At the GGA-PBEsol level, HfTaCN (R3m) shows a D(E) averaged from about 0.4 eV below to about 0.4 eV above E<sub>F</sub> of 0.288 states/eV per atom.

At the r²SCAN level, a zirconium-on-calcium substitution (Zr<sub>Ca</sub>) in Ca<sub>2</sub>Pd<sub>3</sub>Ge (R-3m) (25% Zr doping) shows a D(E) averaged from about 0.4 eV below to about 0.4 eV above E<sub>F</sub> of 0.485 states/eV per atom.

At the SCAN level, ordered Cs<sub>0.25</sub>K<sub>0.75</sub> (Fm-3m) shows a D(E) averaged from about 0.4 eV below to about 0.4 eV above E<sub>F</sub> of 0.837 states/eV per atom.

At the GGA-PBEsol level, an iron-on-aluminum substitution (Fe<sub>Al</sub>) in B2 IrAl (Pm-3m) (1/16 substitution) (remark: doubtful) shows a D(E) averaged from about 0.4 eV below to about 0.4 eV above E<sub>F</sub> of 0.299 states/eV per atom and a degree of spin polarisation around E<sub>F</sub> of -29.69 %.

At the r²SCAN level, NbW<sub>2</sub>GeSi<sub>5</sub> (Cm) shows a D(E) averaged from about 0.4 eV below to about 0.4 eV above E<sub>F</sub> of 0.225 states/eV per atom.

At the GGA-PBEsol level, a gallium-on-silicon substitution (Ga<sub>Si</sub>) in Ti<sub>5</sub>Si<sub>3</sub> (P6<sub>3</sub>/mcm) (1/12 substitution) shows a D(E) averaged from about 0.4 eV below to about 0.4 eV above E<sub>F</sub> of 0.688 states/eV per atom.

At the DFT-LDA level, a neutral Mo vacancy in Mo2GaC MAX phase (P63/mmc) (32-atom cell) shows a D(E) averaged from about 0.4 eV below to about 0.4 eV above E<sub>F</sub> of 0.543 states/eV per atom.

According to optB88-vdW, ordered PtS<sub>0.8</sub>Se<sub>1.2</sub> (P1) (remark: doubtful) has a D(E) averaged from about 0.4 eV below to about 0.4 eV above E<sub>F</sub> of 0.195 states/eV per atom.